According to SevenNet-0 (machine-learned potential), a substitutional zinc impurity at the manganese site in L12 MnNi₃ (1 out of 8) has a substitution energy of 0.09 eV.

According to vdW-DF-C09, Cu substituting for Au in LaYAuSi3 (Fmmm) (1 in 4) (remark: doubtful: it includes the strain energy of another functional's geometry) has a substitution energy of 0.41 eV.

At the r2SCAN+SOC level, Ta substituting for Bi in La2BiO2 (I4/mmm) (1 in 5) shows a substitution energy of 5.64 eV.

At the DFT-PBEsol level, a substitutional lithium impurity at the nickel site in monoclinic NiWO₄ (P2/c) (1 out of 4) (remark: not the ground state; doubtful: two programs disagree under PBEsol) shows a substitution energy of -2.22 eV.

According to DFT-HSE06, a substitutional tellurium impurity at the phosphorus site (next to 4 Al) in trigonal GaAl₅N₃P₃ (P3m1) (1 out of 12) (remark: doubtful) has a substitution energy of 2.13 eV.

At the PET-OMat-S (machine-learned potential) level, a substitutional zirconium impurity at the yttrium site in hexagonal Y₂Pt₃Cu (P6₃/mmc) (1 out of 12) shows a substitution energy of 0.77 eV.

According to vdW-DF2, a substitutional indium impurity at the mercury site (site 3 of 5) in trigonal Hg₅ZnTe₆ (P3m1) (1 out of 15) (remark: doubtful: it includes the strain energy of another functional's geometry) has a substitution energy of -0.78 eV.

At the DFT-PBEsol level, a substitutional lithium impurity at the copper site (site 2 of 2) in tetragonal Cu₃SiTe₄ (I-42m) (1 out of 12) shows a substitution energy of -1.03 eV.

At the DFT-PBEsol level, a substitutional germanium impurity at the indium site (next to 4 Au, 3 Sb and 3 Sn) in monoclinic Au₄In₃SnSb₄ (Cm) (1 out of 9) shows a substitution energy of 0.54 eV.

At the DFT-HSE06 level, P substituting for O (site 2 of 3) in Ba2WO3F4 (Cc) (1 in 12) shows a substitution energy of 6.38 eV.

According to PET-OMAD-S (machine-learned potential), a substitutional antimony impurity at the germanium site (site 3 of 3) in triclinic Sn₃Ge₃Se₂Te₄ (P1) (1 out of 6) (remark: doubtful: it includes the strain energy of another functional's geometry) has a substitution energy of 0.30 eV.

At the r2SCAN+SOC level, a substitutional bismuth impurity at the platinum site in orthorhombic PtSi (Pnma) (1 out of 16) (remark: doubtful: it includes the strain energy of another functional's geometry) shows a substitution energy of 5.53 eV.

At the DFT-PBEsol level, a substitutional hydrogen impurity at the oxygen site (site 3 of 4) in monoclinic Sr₂GeO₄ (P2₁/c) (1 out of 16) shows a substitution energy of 4.75 eV.

According to DFT-PBEsol, a substitutional boron impurity at the nitrogen site (next to 4 Cr, 1 Ti and 1 Zr) in tetragonal CrTiZrN₃ (I4mm) (1 out of 15) has a substitution energy of 1.74 eV.

According to WC, a substitutional hafnium impurity at the strontium site in orthorhombic Sr₂Cu₄GeAs₃ (C222) (1 out of 6) (remark: doubtful: it includes the strain energy of another functional's geometry) has a substitution energy of 2.37 eV.

At the DFT-PBEsol level, Co substituting for Pd (site 1 of 4) in YNb2Pd9 (I4/mmm) (1 in 18) shows a substitution energy of 1.91 eV.